| compound | space group | system | theory | remark | result |
|---|---|---|---|---|---|
| single rhodium adatom on rhodium (111) with chromium on a quarter of the top-layer lattice sites | - | - | GGA-PBEsol | the same calculation in r2SCAN+rVV10 missed its lab check on metal adatoms; the added element's arrangement is assumed | ΔE_ads from the free atom (negative = exothermic) -5.725 eV |
| Ta(C2H4)I4 adsorbed on Al-terminated Al3Ta(110) | - | - | optB88-vdW//rev-vdW-DF2 | the same calculation in rev-vdW-DF2 missed its lab check | formation energy relative to Ta(s), CH4(g), HI(g) and H2(g) -3.39 eV |
| XeF2 on Si(100)-(2×1) with each dimer atom capped by a single F | - | coverage 0.85 per nm², intact | r2SCAN+rVV10 | at best metastable, as a reacted form is lower in r2SCAN+rVV10 | adsorbate net charge from Bader analysis 0.01 e; adsorbate-induced shift of the vacuum level -0.18 eV |
| gaseous PBr3 | - | name: phosphorus tribromide | binary-encounter-Bethe (BEB) theory on Hartree-Fock orbitals with an ωB97M-V threshold | not checked against measurements | maximum total ionisation cross section by electron impact 14.7 Å²; electron kinetic energy at the ionisation cross-section peak (E_peak) 62 eV |
| InGaZnO4 | P2/m | Os on Ga's site, Ga and Zn ordered in rows, charge +2, spin 1/2, about Cs symmetry, nucleus: O with 1 Ga at 1.93 Å, 2 Zn at 2.05 Å and 1 Os at 2.06 Å, 2.06 Å from the atom with the most spin | PBEsol on HSE06 geometries | - | isotropic part of the ¹⁷O hyperfine tensor 4.90 MHz; ¹⁷O dipolar hyperfine coupling T (A∥ = a_iso + 2T) -3.30 MHz; ¹⁷O quadrupole coupling constant -1.97 MHz; Voronoi spin population of the atom 0.024 electrons |
| hexagonal wurtzite AlN with compensating cation and N vacancies at sublattice site fractions of 4.17% and 4.17% respectively | - | stress-free, Al46N46 cell, uniform polarization reversal through the layered hexagonal structure | r²SCAN | - | spontaneous polarisation along c, taken as half the switched charge 115.9 μC/cm² |
| CH3CH/Mo5Si3(110) (Si-terminated) | - | - | optB88-vdW//rev-vdW-DF2 | the same calculation in rev-vdW-DF2 missed its lab check | ΔE_form (ref. CH4(g) and H2(g)) 1.16 eV |
| LaF3(s) | P-3c1 | etch reaction LaF3(s) + CH3CN(g) → LaF3(CH3CN)(g) | rev-vdW-DF2//r2SCAN+rVV10 | only r2SCAN+rVV10 has a lab check's verdict | overall reaction energy, normalized per atom removed 3.07 eV |
| CCCC* dissociation into CCC* and C* on the Al-terminated RuAl(100) surface | - | - | rev-vdW-DF2 | not checked against measurements | Δ_rE for separately adsorbed species 1.13 eV |
| Ti substituting for Si at the coincidence interface of Si-terminated CoSi2(111) with β-Si3N4(0001) | - | substituting for Si 2.3 Å from the interface plane, one solute atom per 0.49 nm², matched at 4:1 surface cells, rotated by 0°, Si3N4 strained by -1.2% and -1.2% | r²SCAN | not checked against measurements; an idealized interface, with no sites tried inside the Si3N4 | E_seg relative to a substitutional site in bulk CoSi2 (negative if bound) -0.07 eV |
| SiCl4 on clean Mo(110) | - | coverage 0.89 per nm², intact | r2SCAN+rVV10 | at best metastable, as a reacted form is lower in r2SCAN+rVV10 | surface distortion energy 0.08 eV; adsorbate strain energy (distortion/interaction analysis) 0.02 eV; interaction energy of the deformed adsorbate and surface -0.87 eV; nonlocal correlation contribution to the adsorption energy (dispersion) -0.53 eV; ΔZPE of adsorption 0.01 eV; maximum harmonic frequency of the adsorbate 599 cm^-1 |
| an N dangling bond (backed by two Si and one Al) near the interface of Si3N4 on the polar faces of Al0.25Ga0.75N | - | 1.2 Å into the amorphous Si3N4 from interface 1, the metal face, (0001), of Al0.25Ga0.75N against Si3N4, total charge 0, reaction: N-H + H′2 → N-H′ + HH′ | HSE | one path at one site in one model; an end point may not be fully relaxed; more than one step, with one saddle converged; not checked against measurements | E(TS) w.r.t. isolated passivated site (q = 0) + gas-phase H2 2.51 eV |
| Cl segregated at the Σ3 (112)[1-10] symmetric tilt grain boundary in fcc Ir | - | one solute atom per 0.72 nm² | GGA-PBEsol | the same calculation in r2SCAN missed its lab check | minimum segregation energy over all sites, relative to a substitutional site in bulk Ir (negative if bound) -1.61 eV |
| gas-phase dissociative electron attachment e⁻ + HNEt2 → CH3CH2NHCH2CH2 + H⁻ | - | parent molecule: diethylamine | r2SCAN-D4//ωB97X-D3(BJ) | not checked against measurements | 0 K thermochemical limit for the reaction 3.40 eV |
| amorphous In-Zn oxide (In:Zn = 1:2) | - | In atom (bonded to 5 O; to 6 O without the defect; 3.66 Å from the defect) at an O vacancy holding two H (charge +2; as one H on metal and a hydroxyl; the missing O was bonded to 2 In and 2 Zn; nearest metals Zn at 1.9 Å, In at 2.0 Å, In at 2.3 Å, Zn at 3.0 Å and Zn at 3.5 Å) | LAK on r2SCAN geometries | such values missed their lab check, which had only other elements; a learned potential made the glass | ¹¹⁵In nuclear quadrupole coupling constant (C_Q) 351 MHz |
| a-SiO2 (4.1 OH/nm²) | - | band of the symmetric C-H stretch of CH3 bonded to C (one mode per cell) at the reacting site after the step O-H* + Si(nPr)(OMe)3 → O-Si(nPr)(OMe)2* + MeOH, 1.5 nm² cell | rev-vdW-DF2 | such values missed their lab check in r2SCAN+rVV10; one small patch, and a learned potential made the glass; the product may have lower forms | harmonic vibrational wavenumber ν̃ 2936 cm^-1 |
| wurtzite Al0.67Sc0.33N doped with 8.33% B on the cation sites | - | stress-free, one quasi-random Al28Sc16B4N48 cell | r2SCAN+rVV10 | - | average Born dynamical charge of Al transverse to the c axis 2.64 e; mean Born effective charge of aluminum parallel to the c axis 2.76 e; average Born dynamical charge of Sc transverse to the c axis 3.11 e; mean Born effective charge of scandium parallel to the c axis 3.37 e; average Born dynamical charge of B transverse to the c axis 2.38 e; mean Born effective charge of boron parallel to the c axis 2.46 e |
| Nb(N(CH3)2)4 on Si-terminated NbSi2(10-12) | - | - | r2SCAN+rVV10//rev-vdW-DF2 | the same calculation in rev-vdW-DF2 missed its lab check | formation energy relative to Nb(s), CH4(g), NH3(g) and H2(g) 5.67 eV |
| Ru-for-Mo substitution in a freestanding 2H-phase MoTe2 monolayer | - | - | r2SCAN+rVV10 + spin-orbit coupling | such values missed their lab check | acceptor ionization energy (0/1−) 0.97 eV; E_c − ε(0/1−) 0.07 eV; ε(0/-1) − E_vac -3.98 eV |
| hydroxylated β-Ga2O3(010) with a terminal-OH coverage of 5.8 per nm² and a bridging-OH coverage of 5.8 per nm² | - | reaction O-H* + Sn(tBu)(NMe2)3 → O-Sn(tBu)(NMe2)2* + HNMe2 (first ligand exchange), 1.37 nm² cell | r2SCAN+rVV10 | not checked against measurements; includes a rearrangement after desorption; other bonds change too | energy cost of desorbing the gaseous product from the surface 0.10 eV |
| 0.25 ML O(hcp)/Ru(0001)-(2×2) | - | F atom (bonded to W, and to Ru of the surface; one of 2 alike) of intact adsorbed WF6, coverage 0.99 per nm² | PBEsol ΔSCF on r2SCAN+rVV10 geometries | its lab check passed, but had no case like this; partly dissociated, with a bond stretched by over 18%; a bond of the surface opens | fluorine 1s electron binding energy below the Fermi level after calibration against a single experimental peak 683.41 eV |
| the gas-phase reaction MoOF4 + cyclo[NHSiH2NHSiH2] → MoO(cyclo[NSiH2NHSiH2])F3 + HF | - | second reactant: a molecular model of a silazane ring of two Si; surface modeled: silicon nitride | r2SCAN-D4//ωB97X-D3(BJ) (ωB97X-V for some structures) | not checked against measurements; the saddle lies below the separated products; a structure keeps a stray imaginary mode | ΔH‡ (298 K, singlet path, vs. separated reactants) 12.1 kJ mol⁻¹ |
| gaseous (2,4-dimethylpentadienyl)(ethylcyclopentadienyl)ruthenium (Ru(EtCp)(dmpd)) | - | C atom (bonded to 3 C and Ru; C-C 1.43 to 1.50 Å, C-Ru 2.15 Å; one of 2 alike), isolated molecule | r2SCAN ΔSCF on r2SCAN+rVV10 geometries | its lab check passed, but lacked some of these elements | E_B(C 1s) (E_vac = 0, calibrated to one experimental line) 290.20 eV; E_B(C 1s) − E_B(C 1s of C bonded to 4 H in gas-phase CH4) -0.64 eV; C 1s XPS shift due to initial-state effects, relative to C with 4 bonded H neighbors in CH4 vapor 1.23 eV; electronic relaxation part of the carbon 1s XPS shift, referenced to C attached to 4 H in CH4 vapour -1.87 eV |
| amorphous Si3N4 with 4.3 NH2 and 4.3 NH per nm² | - | MoO2Cl2 adsorbed on a full inhibitor layer of butanoic acid (bound by nPrCOOH + NH2* → C4H7O2* + NH3; 4.3 per nm²), less one molecule per cell,, 1.16 nm² cell, gas at 10 Pa | transition-state theory on HSE06-D3(BJ)//r2SCAN+rVV10 | not checked against measurements; one patch of a glass that a learned potential made; the slab has a lower form; with estimated vibrations | log10 of the equilibrium fractional coverage by the intact molecule at 400 °C, ignoring reactions -7.0 |
| W | Im-3m, #229 | Sb_W at the (112) CTB | RPBE on r2SCAN geometries | not checked against measurements | E_seg at the site nearest the fault plane, negative for binding -0.303 eV; ΔE_seg (most favorable site near the fault, negative = segregation favored) -0.453 eV |
| amorphous oxide of In and Ga in the atomic ratio 3:1 | - | In atom (bonded to 5 O at 2.12 to 2.34 Å), defect-free, quenched sample 3 | r2SCAN with semicore states | such values missed their lab check, which had only other elements; a learned potential made the glass | ¹¹⁵In nuclear quadrupole coupling constant (C_Q) -199 MHz |
| Si–F bond in gas-phase SiF | - | - | B2GP-PLYP-D3(BJ)//ωB97X-D3(BJ) | not checked against measurements | BDE at 0 K 6.04 eV |
| ferroelectric orthorhombic HfO2 | - | cerium substituting for hafnium | DD-RSH-CAM | not checked against measurements | free-to-bound emission linewidth at 300 K (hole capture in charge state -1) 0.73 eV |
| non-crystalline In–Ga–Zn oxide with [In]:[Ga]:[Zn] = 2:2:1 | - | In atom (bonded to 5 O; 3.58 Å from the defect) at interstitial H (charge -1; as a hydroxyl; nearest metals In at 2.5 Å, Zn at 2.5 Å, In at 2.9 Å, Zn at 3.0 Å and In at 3.2 Å) | r²SCAN | such values missed their lab check, which had only other elements; a learned potential made the glass; metals trap two of the electrons, and in HSE06 such forms are almost never as stable as charge +1; includes a lasting rearrangement of the glass | ¹¹⁵In nuclear quadrupole coupling constant (C_Q) 205 MHz; η_Q 0.78 |
| Si-terminated TiSi(210) slab with SiH2N(CH3)2 adsorbed (bulk axes b < c < a) | - | - | optB88-vdW//rev-vdW-DF2 | the same calculation in rev-vdW-DF2 missed its lab check | E_form using CH4, NH3, SiH4 and H2 gases as references 0.00 eV |
| SiH3N(C(CH3)(NCH3))(CH3) adsorbed on Si-terminated IrSi(011) (axes b < a < c) | - | - | optB88-vdW//rev-vdW-DF2 | the same calculation in rev-vdW-DF2 missed its lab check; some starts fell apart, so it may be short-lived | adsorption energy ΔE_ads (exothermic negative) -1.81 eV; E_form using CH4, NH3, SiH4 and H2 gases as references 2.37 eV |
| gas-phase dissociative ionization e⁻ + RuMeF → RuMe + F⁺ + 2 e⁻ | - | - | ωB97M-V//ωB97X-D3(BJ) | not checked against measurements | 0 K thermochemical limit for the reaction 21.97 eV |